DFT results

CsAgCl2 [P4/mmm]
functional: GGA-PBEsol
energy of mixing from CsCl and AgCl in the Fm-3m structure: 283.2 meV/atom